Crystal; System; Functional; Remark; Ir 4f7/2 core-level binding energy relative to EF (calibrated against one experimental peak) [eV]; Ir 4f7/2 relative binding energy (substrate line set to zero) [eV]
adsorbate-free Ir(111); "surface Ir atom (bonded to 9 Ir, and to N of the adsorbate; 0.1 Å above the adsorbate-free surface's top heavy atom) beside intact adsorbed tBuNH2, coverage 0.98 per nm²"; RPBE ΔSCF on r2SCAN+rVV10 geometries; its lab check passed, but had no case like this; 60.66; -0.15